Task: estimate the r²SCAN+rVV10 result for In2Ru2O7 [Fd-3m].
Answer: modulus of rigidity (G) 92 GPa and Young's modulus 243 GPa

Task: estimate the r²SCAN+D4 result for GeScTe3 [R-3, No. 148].
Answer: modulus of rigidity (G) 16 GPa and Young's modulus 39 GPa

Q: What does r²SCAN+rVV10 give for RbSe6TaW2 [P-62m, No. 189]?
A: The modulus of rigidity (G) is 24 GPa and the Young's modulus is 60 GPa.

Task: estimate the r2SCAN result for Mo3TcV4 [R-3m, No. 166].
Answer: modulus of rigidity (G) 88 GPa and Young's modulus 237 GPa

Q: What does r²SCAN+rVV10 give for BaSSbTh [P4/nmm, No. 129]?
A: The modulus of rigidity (G) is 31 GPa and the Young's modulus is 81 GPa.

Task: estimate the r2SCAN result for ordered Na0.5Li0.5Pt2Al4 [R-3m, No. 166].
Answer: modulus of rigidity (G) 44 GPa and Young's modulus 108 GPa

Q: What does PBEsol give for Al16La47Ru [I4/mmm, No. 139]?
A: The modulus of rigidity (G) is 23 GPa and the Young's modulus is 59 GPa.

Q: What does LDA give for Pd4Te [P-421c, No. 114]?
A: The modulus of rigidity (G) is 30 GPa and the Young's modulus is 86 GPa.

Q: What does LDA give for Ag2Ta6N5 [P-3m1]?
A: The modulus of rigidity (G) is 104 GPa and the Young's modulus is 277 GPa.

Q: What does r2SCAN give for Na2PtCuAl4Ge2 [I4/mmm]?
A: The modulus of rigidity (G) is 38 GPa and the Young's modulus is 95 GPa.

Task: estimate the r2SCAN result for orthorhombic silicon diarsenide [Pbam, No. 55].
Answer: modulus of rigidity (G) 13 GPa and Young's modulus 32 GPa

Task: estimate the r2SCAN result for CrRh2Se4 [C2/m, No. 12].
Answer: modulus of rigidity (G) 40 GPa and Young's modulus 103 GPa

Task: estimate the r²SCAN+D4 result for BiGeISe2 [R3m, No. 160].
Answer: modulus of rigidity (G) 15 GPa and Young's modulus 37 GPa

Q: What does r²SCAN+U give for ordered K0.5Li0.5CaMnV2P3O12 [P1, No. 1]?
A: The modulus of rigidity (G) is 46 GPa and the Young's modulus is 120 GPa.

Q: What does r²SCAN+rVV10 give for Ba3Pt2Te [P63/mmc, No. 194]?
A: The modulus of rigidity (G) is 16 GPa and the Young's modulus is 43 GPa.

Q: What does r2SCAN give for Be2O3Zn [Cmc21, No. 36]?
A: The modulus of rigidity (G) is 110 GPa and the Young's modulus is 279 GPa.

Q: What does r2SCAN give for AlGaNi2Si [P3m1, No. 156]?
A: The modulus of rigidity (G) is 94 GPa and the Young's modulus is 237 GPa.

Q: What does r2SCAN give for PdAuIn2 [Fm-3m]?
A: The modulus of rigidity (G) is 14 GPa and the Young's modulus is 41 GPa.

Q: What does r2SCAN give for Y2Ge2O7 [C2/m]?
A: The modulus of rigidity (G) is 50 GPa and the Young's modulus is 133 GPa.

Task: estimate the r2SCAN result for B8Mo3Sc [Fmmm, No. 69].
Answer: modulus of rigidity (G) 199 GPa and Young's modulus 485 GPa

Task: estimate the r2SCAN result for BiLaSe4Sr4 [I4/m, No. 87].
Answer: modulus of rigidity (G) 29 GPa and Young's modulus 72 GPa

Task: estimate the r2SCAN result for Ce16Cu2Zr3O40 [I4/m].
Answer: modulus of rigidity (G) 77 GPa and Young's modulus 203 GPa

Task: estimate the r2SCAN result for CuRbS2 [Cmcm, No. 63].
Answer: modulus of rigidity (G) 6 GPa and Young's modulus 16 GPa

Q: What does r2SCAN give for RbSc2Hf2N5 [R-3m]?
A: The modulus of rigidity (G) is 103 GPa and the Young's modulus is 255 GPa.